First-principles data

clean Mo(110) surface, C atom (bonded to 3 C and Ru; one of 2 alike) of intact adsorbed (2,4-dimethylpentadienyl)(ethylcyclopentadienyl)ruthenium, coverage 0.89 × 10¹⁴ cm⁻² | r2SCAN+rVV10 (remark: partly dissociated, with a bond stretched by over 18%) | smallest bonded C–C distance 1.42 Å | longest C-C bond distance 1.50 Å | interatomic distance between bonded C and Ru atoms 2.33 Å | vertical position with respect to the top non-H surface atom prior to adsorption 3.4 Å